Computed values

At the G₀W₀@r2SCAN + r2SCAN+rVV10 relaxation energies level, nickel replacing tungsten (NiW) in tungstenite (tungsten disulfide) (No. 194) (remark: less sure for a partly filled d or f shell; a charge may not be stable; a lower state may be missing; a doubtful quasiparticle; not converged with the cell's size; not checked against measurements) shows an ε(-1/-2) − E$_v$ of 1.51 eV.